1. thallium(I) tetrachloroaluminate in Pnma, orthorhombic, electrons: HSE06 + spin-orbit coupling Seebeck coefficient at 600 K (doping 1e+18 per cm³) -731 μV/K, Seebeck coefficient at 600 K (doping 1e+19 per cm³) -532 μV/K, Seebeck coefficient at 600 K (doping 1e+20 per cm³) -334 μV/K, Seebeck coefficient at 600 K (doping 1e+21 per cm³) -130 μV/K
2. Cs3SnF7 in P4/mbm: r²SCAN energy of formation -3.0 eV/atom
3. La2BaO4 in Fd-3m, cubic, holes: HSE06 + spin-orbit coupling Seebeck coefficient at 900 K (doping 1e+18 per cm³) 835 μV/K, Seebeck coefficient at 900 K (doping 1e+19 per cm³) 636 μV/K, Seebeck coefficient at 900 K (doping 1e+20 per cm³) 438 μV/K, Seebeck coefficient at 900 K (doping 1e+21 per cm³) 241 μV/K
4. caesium hexafluoroarsenate in R-3, rhombohedral, holes: HSE06 + spin-orbit coupling (remark: The holes are so heavy that they may hop rather than move in bands, which the calculation assumes) Seebeck coefficient at 600 K (doping 1e+18 per cm³) 930 μV/K, Seebeck coefficient at 600 K (doping 1e+19 per cm³) 732 μV/K, Seebeck coefficient at 600 K (doping 1e+20 per cm³) 534 μV/K, Seebeck coefficient at 600 K (doping 1e+21 per cm³) 335 μV/K
5. MgBa2P2 in Cmc2_1, orthorhombic, T = 300 K: r2SCAN+rVV10 lattice thermal conductivity (a) 4.0 W/(m K), lattice thermal conductivity (b) 1.7 W/(m K), lattice thermal conductivity (c) 2.5 W/(m K)
6. CaCu5-type Pt5Nd: r²SCAN percent change of axes for 1 percent of volume (a) 0.36, percent change of axes for 1 percent of volume (c) 0.27
7. sodium pentafluoroantimonate in P2_12_12_1, orthorhombic: HSE electronic permittivity 2.12, refractive index 1.46, birefringence 0.037, reflectance below the gap 0.035, electronic polarisability 7.90 Å³ per formula unit; vs observed: refractive index = 1.435 (at 589 nm, least principal value)
8. BeCs2Se2 in Cmmm, orthorhombic: r2SCAN+rVV10 mean phonon frequency (Cs) 51 cm-1, mean phonon frequency (Be) 484 cm-1, mean phonon frequency (Se) 101 cm-1